Crystal & Functional & Remark & Association energy of two monomers per dimer, negative if bound [eV] \\
\hline
gaseous GaF2I & ωB97M-V//r2SCAN+rVV10 & only r2SCAN+rVV10 has a lab check's verdict & -1.70 \\
gaseous InFI2 & RPBE//r2SCAN+rVV10 & only r2SCAN+rVV10 has a lab check's verdict & -1.27 \\